DFT results

sigma-9 (221)[1-10] symmetric tilt grain boundary in bcc Mo containing Mn, 1 solute atom per 0.89 nm² by RPBE (remark: only its sign in r2SCAN was checked against measurements) => Rice-Wang change in the work of separation per solute atom (negative if embrittling) (solute at its most stable site on either fracture surface) 0.27 eV
Si(100)-(2×1), with one H on each dimer atom, then modified (added HF: 5.1 per nm²), recoil ejection of H from the surface, kick along the outward normal to the H atom, which has 1 H-Si bond to the surface and is outermost, 1.18 nm² cell at 0 K by r²SCAN (remark: Bader's method divides the host's own bonds unreliably) => mean Bader charge of the Si bonded to it (before the kick) 2.02 e
bulk Si (Fd-3m) containing O_Si defects at a site fraction of 1.56% (7.7×10²⁰ cm⁻³), ordered neutral dopants, lattice constants fixed at pristine r2SCAN values, dopant site symmetry mm2, SOC neglected by LAK on r²SCAN geometries (remark: not checked against measurements) => calculated mean energy of the impurity band in the gap (above the valence band edge) 0.82 eV, calculated bottom of the impurity band in the gap (above the valence band edge) 0.65 eV, calculated top of the impurity band in the gap (above the valence band edge) 1.02 eV, filling of the impurity band in the gap 0.0 %, share on O of the impurity band in the gap 3 %, share on O's neighbors of the impurity band in the gap 50 %
diffusion of Hf along the fcc Rh Σ5 (310)[001] symmetric tilt GB by RPBE (remark: the same calculation in r2SCAN missed its lab check) => activation energy including any defect formation (along [001]) 2.12 eV